Within r²SCAN, Sr2TaN3 (C2/c, monoclinic) is found to have a density of 6.20 g/cm^3, an energy relative to competing phases of -156 meV per atom and a cohesion energy of 5.68 eV per atom.
CdZn15Ge16P32 (I-4) was studied in r²SCAN, where its density equals 4.20 g/cm^3, its energy relative to competing phases equals 2 meV per atom and its cohesion energy equals 3.30 eV per atom.